We ran r2SCAN+rVV10 on tetrakis(dimethylamido)hafnium adsorbed on a full inhibitor layer of FC6H4NH2 (bound by FC6H4NH2 + OH* → C6H5NF* + H2O; 3.3 per nm²), less one molecule per cell, on amorphous HfO2 film surface with an areal OH density of 6.7/nm² (1.19 nm² cell) (remark: one patch of a glass that a learned potential made) and found that its nearest-neighbor distance from the molecule's H to surface Hf is 2.82 Å, its Hf height of the precursor above the pristine layer's top heavy atom is -1.1 Å and its total Bader charge of the adsorbed molecule is 0.02 e.